Simulation summary

At the r2SCAN meta-GGA level, the La-In-Al compound La5InAl5 (P-6m2, No. 187) shows a superconducting energy gap of 0.11 meV, a superconducting London penetration depth of 110 nm, a coherence length in the superconducting state of 340 nm, a phonon-enhanced Sommerfeld coefficient of 23 mJ/(K² mol of formula units), a spin-summed density of states at the Fermi energy of 0.60 per eV per atom and a plasma frequency of 2.1 eV. At the r²SCAN+rVV10 level, ZrGeSeS3 (Cmc21, No. 36) (at T = 300 K) shows a cutoff frequency for 50% of the phonon heat transport of 59 1/cm and a cutoff frequency for 90% of the phonon heat transport of 135 1/cm. At the r2SCAN meta-GGA level, hafnium zirconium carbide (Hf2ZrC3) (P-3m1, No. 164) shows a Δa/a_0 in percent at a ΔV/V_0 of 1% of 0.34 and a percentage change in lattice constant c for a volume change of 1% of 0.33. At the r2SCAN meta-GGA level, ZnInON (Pmc21) (at 300 K) shows a cubic-to-harmonic force ratio in percent at classical thermal displacements of 20, a percentage of the inverse lifetime of heat-carrying phonons due to four-phonon collisions of 8 and a percentage of lattice thermal conductivity from wave-like tunnelling of 0.00. At the HSE06 + SOC level, barium cadmium arsenide (Ba2Cd2As3) (C2/m, No. 12) shows a thermopower of the undoped material at 600 K assuming DOS-proportional scattering of -195 μV/K and a thermopower of the undoped material at 900 K assuming DOS-proportional scattering of -89 μV/K. At the r2SCAN meta-GGA level, K2SrP4O12 (I-4) shows a maximum e_33 over all directions of 0.21 C/m², a longitudinal piezoelectric d constant maximised over direction of 5.0 pC/N, a maximum shear piezoelectric response d_shear of 9.2 pC/N, a magnitude of the piezoelectric charge constant under hydrostatic pressure of 0.0 pC/N, a maximum longitudinal piezoelectric voltage coefficient of 93.0 mV m/N and a largest squared thickness coupling factor of 1.5 %. According to r2SCAN meta-GGA, AgSO3F (P21, No. 4) has a ν of the strongest IR band of 1219 1/cm, an integrated molar absorption coefficient of the strongest IR band of 823 km/mol, a total infrared intensity of 2546 km/mol and a highest longitudinal-optic (LO) polar mode frequency of 1328 1/cm. At the r2SCAN meta-GGA level, IrSbP (P21/c, No. 14) shows a vib. free energy (50 K) of 42 meV per atom, a vib. free energy (100 K) of 39 meV per atom, a vib. free energy (200 K) of 25 meV per atom, a vib. free energy (298 K) of 2 meV per atom, a vib. free energy (600 K) of -112 meV per atom and a vib. free energy (1000 K) of -322 meV per atom. According to r2SCAN meta-GGA, ZrTiO4 (P2/c) has an isochoric specific heat capacity (298 K) of 0.541 J/g·K. At the HSE06 + SOC level, conduction-band electrons in KAg2PS4 (I-42m, No. 121) shows a Seebeck coefficient α for a doping density of 1e+18/cm³ at 300 K of -322 μV/K, a Seebeck coefficient α for a doping density of 1e+19/cm³ at 300 K of -143 μV/K and a Seebeck coefficient α for a doping density of 1e+20/cm³ at 300 K of -38 μV/K. According to r²SCAN+U, chromium oxide (Cr3O4) (I41/amd, No. 141) has a Cr-projected ⟨ω_ph⟩ of 275 1/cm and an O-projected ⟨ω_ph⟩ of 474 1/cm. At the r2SCAN meta-GGA level, NiGe3P4 (I-42m, No. 121) (at T = 600 K) shows a median mean free path (MFP) of heat-conducting phonons of 120 nm, a median speed of heat-carrying phonons of 3.3 km s⁻¹ and a median phonon lifetime (heat-carrying modes) of 35 ps.